Simulation summary

With DFT-r2SCAN, we obtain for N replacing O in the TiN(001) / a-HfO₂ / TiN(001) stack with 5.2 O atoms per nm² in excess (9.5 Å from the electrode's outer plane at interface 1, in the amorphous HfO2, at a site bonded to 4 Hf, 8.6×10¹³ per cm²) (remark: one site in one model; includes a wider rearrangement of the stack; not checked against measurements) an E_form (EF = electrode Fermi level, μ referenced to molecular N₂ and O₂) of 4.45 eV.